| crystal | space group | system | theory | remark | result | experiment |
|---|---|---|---|---|---|---|
| B1 RbH | - | (110) surface plane, 16.8 Å film | DFT (PBEsol) | - | surface energy σ 0.27 J/m² | - |
| Heusler NbRu2Al | - | neutral Al antisite on the Ru site (AlRu), 32-atom cell, from the pure elements | DFT (PBE) | - | formation enthalpy 1.45 eV | - |
| Zn2PI | R3m | - | PBE+D3(BJ) | - | a-axis length 4.044 angstrom; lattice parameter c 21.32 angstrom; crystallographic density D_x 4.762 g/cm3; avg. NN distance r_NN 2.403 angstrom; average spacing between adjacent layers 7.106 angstrom | - |
| CGeSi6 | P3m1 | As substituting for Ge, 1 in 4 | GFN1-xTB (tight binding) | - | electronic density of states near the Fermi level (within about 0.4 eV) 0.144 states/eV per atom | - |
| CaCu5-type LaNi5 | P6/mmm | - | SCAN | - | electronic density of states near the Fermi level (within about 0.4 eV) 0.794 states/eV per atom; spin polarization around the Fermi energy -50.24 %; maximum spin magnetic moment on a single atom 0.454 Bohr magnetons | - |
| rhombohedral Sb | R-3m | neutral Sb vacancy, 32-atom cell, from the pure elements | MACE-MPA-0 (machine-learned potential) | - | formation enthalpy 1.11 eV | Sb (rhombohedral, R-3m): vacancy formation energy = 1.4 eV |
| Ti3SSe5 | - | sheet | HSEsol | - | CBM depth below vacuum 5.39 eV | - |
| HfSSe | C2/m | nanosheet, 2 layers | HSE06@PBE | - | ionization potential (IP) 6.24 eV | - |
| CoAg2Al3 | P3m1 | - | DFT (PBEsol) | - | a-axis length 2.842 angstrom; lattice parameter c 12.88 angstrom | - |
| Sn9Pb3O16 | C222 | - | optB86b-vdW | - | hole effective mass (harmonic mean over directions) 0.885 m0 | - |
| rutile ZnF2 | - | (110) surface plane, 6.8 Å film | r2SCAN meta-GGA | - | CBM depth below vacuum 4.70 eV | - |
| ordered SrSe0.5S0.5 | P4/nmm | neutral Sr monovacancy (VSr) (next to 1 S and 5 Se), 32-atom cell, from the pure elements | PBE+D3(BJ) | doubtful: it includes the strain energy of another functional's geometry | formation enthalpy 7.23 eV | - |
| K2AgAs | Cmcm | Sn-for-As substitution (SnAs), 25% Sn | PBE+D3(BJ) | - | net spin magnetization integrated over the cell 1 Bohr magnetons; maximum spin magnetic moment on a single atom 0.480 Bohr magnetons | - |
| Ge7C | P-43m | - | LAK | doubtful: it includes the strain energy of another functional's geometry | enthalpy of formation 0.33 eV per atom | - |
| Ba2Mg3HfZrCo2 | Pm | - | DFT (PBE) | - | enthalpy of formation 0.12 eV per atom | - |
| GeSiO4 | P-421m | Sb substituting for Si, 1 in 4 | DFT (PBE) | doubtful | substitution energy E_sub 5.73 eV | - |